Q: What does LAK on r²SCAN geometries give for a Ga atom (with a share of the trapped electrons; neighbours O at 1.83, 1.87 and 1.90 Å; nearest metal Ga at 2.59 Å; 1.48 Å from the defect) at an O vacancy (charge 0; the missing O was bonded to 1 In and 2 Ga; nearest metals Ga at 1.5 Å, Ga at 1.5 Å, In at 2.3 Å, Ga at 2.7 Å and Ga at 3.5 Å) in amorphous In-Ga-Zn oxide (In:Ga:Zn = 2:3:1) (remark: such values missed their lab check; a learned potential made the glass)?
A: The ⁷¹Ga quadrupole coupling constant (C_Q) is 4.9 MHz and the asymmetry parameter η of the electric field gradient tensor is 0.86.

Q: What does r2SCAN give for La-doped polar orthorhombic Hf0.5Zr0.5O2 (Pca2₁) with La on 6.25% of cation sites and charge-compensating vacancies on 1.56% of O sites (clamped to the polar phase's (001) plane at +3% biaxial strain, in its own lowest orientation, one quasi-random Hf15Zr15La2O63 cell) (remark: not checked against measurements)?
A: The shortest pseudocubic lattice parameter is 5.009 angstrom, the second-longest pseudocubic lattice parameter is 5.230 angstrom and the long-axis lattice parameter of the pseudocubic cell is 5.457 angstrom.

Q: What does r²SCAN+rVV10 give for 5-atom Zn cluster on the W(110) surface (lowest flat-lying form)?
A: The minimum Zn–Zn distance within the cluster is 2.62 angstrom, the d_min to surface W is 2.56 angstrom, the Q_Bader of the cluster is -0.43 e, the Hirshfeld-partitioned net spin moment on the supported cluster is 0.0 Bohr magnetons and the cluster/support interaction energy with the isolated cluster kept at its adsorbed geometry (positive for attraction) is 10.11 eV.

Q: What does optB88-vdW//rev-vdW-DF2 give for CH2C(CH)O adsorbed on the Ir (111) facet (remark: the same calculation in rev-vdW-DF2 missed its lab check)?
A: The formation energy referenced to gas-phase CH4, H2O and H2 is 3.20 eV.

Task: estimate the ωB97M-V/SMD//B3LYP-D4 result for the third TS in the Y-O bond-breaking reaction between HF2⁻(aq) and the Y2O3 model cluster YCl2(H2O)-OY(OH)2(H2O) (3 further explicit waters, etchant at 1 mol/L, a path on which the metal first binds the new group; at this point: 2 H transfers).
Answer: Y(central)–O(leaving) Wiberg index 0.27, intrinsic atomic orbital partial charge on the central yttrium atom 1.24 e and IAO charge on the leaving O -0.75 e

Q: What does transition-state theory on optB88-vdW//r²SCAN+rVV10 give for AsH3 adsorbed on Si0.5Ge0.5(100)-(2×1), with one Cl on each dimer atom (1.22 nm² cell, gas at 10 Pa) (remark: not checked against measurements; one random arrangement of the alloy)?
A: The log10 θ_mol,eq (fractional, non-reactive) at 250 °C is -8.5.

Task: estimate the r²SCAN with HSE06 band edges result for Ru on Hf's site in HfO2 [Pca21] (with the pure elements as reservoirs) (remark: not checked against measurements).
Answer: defect formation energy at mid-gap 9.11 eV and equilibrium charge state for a mid-gap Fermi level -1 e

Q: What does B2GP-PLYP-D3(BJ)//ωB97X-D3(BJ) give for the gas-phase electron-impact dissociative ionization HfOBr + e⁻ → O⁺ + HfBr + 2e⁻ (remark: not checked against measurements; spin-contaminated)?
A: The thermochemical threshold at 0 K is 21.37 eV.